Computed values

tetragonal Sn(101)/orthorhombic P(010) interface | r2SCAN+rVV10 with HSE06 band edges (remark: this method failed a lab check: a barrier's change between two metals on one substrate) | barrier height Φ_Bn 0.214 eV | barrier height Φ_Bp 0.179 eV
orthorhombic BaGe₂ | HSE06 with spin-orbit coupling where it matters, over all directions | conduction-band effective mass 0.43 mₑ
cubic ThN(111)/monoclinic Lu₂Si₂O₇(010) junction, lattice match 3 | r2SCAN+rVV10 | shortest interatomic distance across the interface 2.20 Å | interface dipole barrier 2.35 eV
rhombohedral Ti₈C₅(011̄2)/cubic InP(110) junction | r2SCAN+rVV10 | shortest interatomic distance across the interface 2.34 Å | interface dipole barrier -0.898 eV
Ga₂SrO₄ [P2₁/c, no. 14] | derived from HSE06 and from an estimate of the branch point (r2SCAN) | shifted BPE referenced to the bottom of the conduction band -1.137 eV
P63/m Si3N4(10-10) on I4/mmm BaO2(001) | r2SCAN+rVV10 with HSE06 band edges | valence-band edge of Si₃N₄ above that of BaO₂ 0.171 eV | conduction-band edge of Si₃N₄ above that of BaO₂ 2.11 eV
tetragonal CdSnAs₂(110)/cubic Cu₂O(110) heterojunction | r2SCAN+rVV10 with HSE06 band edges | valence-band edge of CdSnAs₂ above that of Cu₂O 0.818 eV | conduction-band edge of CdSnAs₂ above that of Cu₂O -0.943 eV
cubic Ta₃Al₂C(100)/trigonal Hf₂N₂S(011̄1) interface | r2SCAN+rVV10 with HSE06 band edges (remark: this method failed a lab check: a barrier's change between two metals on one substrate) | barrier height Φ_Bn 0.229 eV | barrier height Φ_Bp 1.52 eV
rhombohedral GaGeTe(0001)/trigonal Tm₂O₂S(0001) heterojunction | r2SCAN+rVV10 with HSE06 band edges (remark: 4f levels left out) | valence-band edge of GaGeTe above that of Tm₂O₂S 1.08 eV | conduction-band edge of GaGeTe above that of Tm₂O₂S -2.25 eV
CdSe(101̄0) covered by Cu | DFT (r2SCAN) | γ_int 0.999 J m⁻²
hexagonal Mg(101̄1)/trigonal Sm₂O₂S(011̄1) junction | r2SCAN+rVV10 | shortest interatomic distance across the interface 2.00 Å | interface dipole barrier 0.941 eV
AsTeSe₂ [P1, no. 1] | r2SCAN+D4 | volume per atom 34 A^3/atom
tetragonal CoPt(001)/cubic AlSb(100) junction | r2SCAN+rVV10 | shortest interatomic distance across the interface 2.41 Å | interface dipole barrier -0.00818 eV
Ge/Si0.6875Ge0.3125 on Si0.03Ge0.97(001) | HSE06 + SOC | conduction-band edge of Si₀.₆₈₇₅Ge₀.₃₁₂₅ above that of Ge -0.512 eV | valence-band edge of Ge above that of Si₀.₆₈₇₅Ge₀.₃₁₂₅ 0.385 eV | computed E_g(Ge) 0.715 eV | computed E_g(Si₀.₆₈₇₅Ge₀.₃₁₂₅) 0.587 eV
tetragonal BaTiO₃(110)/tetragonal BaSe₃(100) junction | r2SCAN+rVV10 | work per unit area to separate the interface into two free surfaces 0.906 J m⁻² | shortest interatomic distance across the interface 2.64 Å | interface dipole barrier -0.857 eV
BaMo on a HfO₂ substrate | DFT (r2SCAN) (remark: a learned potential made the glass) | work function Φ of the detached electrode 2.41 eV | unrelaxed W_sep 2.46 J m⁻²